Simulation summary

Task: estimate the DFT-PBE result for rhombohedral Hf2Si3C5 (space group R3m, #160) (biaxially strained by +3% in the (0001) plane).
Answer: a 3.378 Å, c-axis lattice parameter 40.24 Å, ρ 6.281 g/cm3, avg. NN distance r_NN 1.961 Å, minimum distance from C to its nearest neighbors 1.851 Å and maximum distance from C to its first-shell neighbors 2.120 Å

Task: estimate the rVV10 result for tetragonal CdSnO2 (space group P4/nmm, #129).
Answer: a 4.092 Å, c-axis lattice parameter 8.140 Å, ρ 6.412 g/cm3, avg. NN distance r_NN 2.253 Å, minimum distance from O to its nearest neighbors 2.233 Å and maximum distance from O to its first-shell neighbors 2.314 Å

Task: estimate the PBE+U result for triclinic Li8Cu3Cr2O10 (space group P1, #1).
Answer: a 5.441 Å, lattice constant b 6.604 Å and c-axis lattice parameter 7.671 Å

Task: estimate the DFT-PBE result for orthorhombic Mg4Pr5Mn2 (space group Pbam, #55).
Answer: a 8.555 Å, lattice constant b 19.63 Å and c-axis lattice parameter 3.616 Å